Calculations on trigonal HfTaFe4 intermetallic (space group P-3m1) with Meep, on r2SCAN+rVV10 yield an extinction ratio of the wire grid at 365 nm of 31.5 dB and a wire-grid transmittance T at λ = 365 nm of 66 %.
Calculations on tetragonal LaPtAl3 intermetallic (space group I4mm) with DFT (r2SCAN) yield a cell volume per atom of 20.4 Å^3/atom.